Simulation summary

## SnIr<sub>2</sub>Y<sub>2</sub> [C2/c]
r2SCAN+rVV10 results
spin polarisation of the current, negative for the minority spin: 0.00 %
root-mean-square Fermi velocity: 2.79 10⁵ m/s
lowest plasma frequency of any direction: 2.26 eV
resistivity times mean free path: 22.0 10⁻¹⁶ Ω m²
resistivity times mean free path, along the best axis: 18.1 10⁻¹⁶ Ω m²
resistivity times mean free path, along the worst axis: 28.4 10⁻¹⁶ Ω m²

## gallium mononitride (GaN)
a calculation of effective masses (r2SCAN on HSE06's structure, without spin-orbit coupling) results
density-of-states mass of the electrons: 0.19 mₑ
density-of-states mass of the holes: 2.54 mₑ
mean hole mass: 1.52 mₑ
electrons' least distance to the next band, among the states near their edge: 2.37 eV
electron mass in the lightest direction: 0.18 mₑ
electron mass in the heaviest direction: 0.20 mₑ
expt.: hole mass = 0.6 m_e (density-of-states), electron mass = 0.2 m_e